Calculated properties

## Sc3Co2Ga9 (Immm)
r2SCAN results
bulk modulus: 105 GPa